Task: estimate the r²SCAN result for Mn₃CrS₆ [R3̄].
Answer: largest atomic magnetic moment 4.01 μ_B, saturation magnetization 0.96 T, absolute spin polarisation at the Fermi level 100 % and E(lowest non-FM order) − E(FM) 5 meV per magnetic atom

Task: estimate the HSE result for ordered Cd₀.₈Zn₀.₂Te [R3m].
Answer: calculated Eg (direct) 1.51 eV, calculated band gap with SOC 1.21 eV, calculated density 5.62 g/cm³ and ΔE vs. competing phases 12 meV per atom
In experiments on Cd0.8Zn0.2Te (alloy, F-43m), the optical gap is 1.57 eV (300 K, transmission cut-on energy, optical transmission).

Task: estimate the r²SCAN result for the (100) surface of Nb₃Pd [Pm3̄n].
Answer: E_surf 2.5 J m-2

Task: estimate the r2SCAN+rVV10 result for RbNa₃Tl [Cmmm].
Answer: calculated density 2.87 g/cm³, ΔE vs. competing phases 32 meV per atom, cohesive energy (E_coh) 1.36 eV/atom and density of states at the Fermi energy 0.46 per eV per atom

Task: estimate the r²SCAN result for the (201) surface of olivine Mg₂GeO₄.
Answer: E_surf 1.4 J m-2

Q: What does HSE06+D3 give for MgAl2Se4 [R-3m]?
A: The total magnetic moment per atom is 0.0 Bohr magnetons per atom.

Q: What does B3LYP give for Ag₂AlBS₄ [I4̄]?
A: The calculated bandgap energy is 3.4 eV.

Task: estimate the DD-RSH-CAM with spin-orbit coupling result for InGa₂AlO₆ [C2/c].
Answer: calculated difference between the lowest direct and fundamental band gaps (E_dir − Eg) in DD-RSH-CAM 0.04 eV

Task: estimate the r2SCAN+rVV10 result for the (105) surface of Ta₂Mo₃ [I4/mmm].
Answer: E_surf 3.3 J m-2

Task: estimate the r²SCAN result for Y₃AsSe₂ [Immm].
Answer: calculated density 5.71 g/cm³, ΔE vs. competing phases -1 meV per atom, cohesive energy (E_coh) 5.38 eV/atom and density of states at the Fermi energy 0.39 per eV per atom

Task: estimate the the study of adsorption in HSE06+D4 (starting from r2SCAN+rVV10's structures) result for the (101) surface of Ag₂In₂SeS₃ [C2].
Answer: CO adsorption energy (HSE06+D4) -0.33 eV

Task: estimate the r²SCAN result for ilmenite-type ZnGeO₃.
Answer: shear modulus G 63 GPa and elastic modulus (E) 169 GPa

Q: What does r²SCAN give for CdInPS [I212121]?
A: The calculated bandgap energy is 1.0 eV.

Task: estimate the HSE result for Y₁₆GeC₇S₈ [P1̄].
Answer: total magnetic moment per atom 0.0 Bohr magnetons per atom

Task: estimate the r2SCAN+rVV10 result for CaLaPd [Cmcm].
Answer: lowest antisite pair formation energy 0.52 eV

Q: What does r2SCAN, averaged at 300 K, over all directions give for cation-ordered wurtzite Zn₃WN₄?
A: The direction-averaged hole mass is 1.55 m₀.